{"formula": "2H-AlN", "case": "defect pair of a magnesium dopant on an aluminum site and a nitrogen vacancy, charge +1, spin 1/2, about Cs symmetry, nucleus: Al with 4 N at 1.86 to 1.92 Å, 2.97 Å from the atom with the most spin, mean of 2 alike", "xc": "HSE06", "quadrupole coupling constant CQ(²⁷Al) [MHz]": -3.48, "electric field gradient asymmetry parameter": 0.87, "net unpaired spin inside the atomic Voronoi polyhedron [electrons]": 0.004, "Ns↑ − Ns↓ in the atom's PAW sphere [electrons]": 0.001, "Np↑ − Np↓ in the atom's PAW sphere [electrons]": 0.001}